We ran DD-RSH-CAM on interstitial Ag in B3 AlSb and found that its minimum Ag–Al interatomic distance in charge state +1 is 2.74 Å and its minimum Ag–Al interatomic distance in charge state 0 is 2.71 Å.